Simulation summary

* aluminium antimonide [No. 216]: LDA isotropic Poisson ratio (VRH) 0.274, empirically estimated Vickers hardness 4.557 GPa, polycrystalline longitudinal sound velocity 4.726 km s⁻¹, polycrystalline transverse sound velocity 2.636 km s⁻¹, Debye temperature derived from elastic moduli 286.3 K; vs experiment: Poisson's ratio = 0.33 (zincblende), Knoop hardness = 4 GPa, longitudinal speed of sound = 4.91 km/s, transverse speed of sound = 2.84 km/s, Debye temperature = 292 K (referred to 0 K)
* B2 AlIr [No. 221]: PBEsol isotropic Poisson ratio (VRH) 0.324, polycrystalline longitudinal sound velocity 5.282 km s⁻¹, polycrystalline transverse sound velocity 2.694 km s⁻¹, Debye temperature derived from elastic moduli 378.3 K